Se for Si in the film (site 2, with 2 Ti, 1 Ge and 2 Si as neighbours) at a contact of amorphous Ti0.50(Si,Ge)0.50 on Si0.5Ge0.5, wide sample 1 | r2SCAN (VASP, relaxed) | segregation energy E_seg from the bulk: -2.27 eV | ΔΦBn: -0.0976 eV | volume increase due to the dopant: 0.833 Å³
Ir Σ5(310) GB with P_i (site 1) + S_i (site 2) | PET-MAD (a learned potential) | segregation energy per defect: -1.62 eV | excess free volume: 1.06 Å
O2 on Ta(110), with oxygen at 1/2 ML | PET-MAD (a learned potential) | activation barrier for dissociation of O2: 0.00 eV | reaction energy for dissociative O2 adsorption: -10.1 eV
O2 on Pt(111), with oxygen at 1/4 ML | r2SCAN (VASP) | activation barrier for dissociation of O2: 0.53 eV | reaction energy for dissociative O2 adsorption: -1.06 eV | φ of the starting surface before O2 is added: 5.91 eV